Computed values

Compound & Symmetry & Functional & Vickers hardness (empirical estimate) [GPa] & Longitudinal speed of sound in a polycrystal [km/s] & Transverse speed of sound in a polycrystal [km/s] & Elastic Debye temperature [K] & observed \\
\hline
zinc-blende GaSb & F-43m & optB88-vdW & 4.191 & 3.933 & 2.282 & 243.1 & microindentation hardness = 4.48 GPa, longitudinal speed of sound = 4.3 km/s, transverse speed of sound = 2.52 km/s, Debye temperature = 265 K (bulk value) \\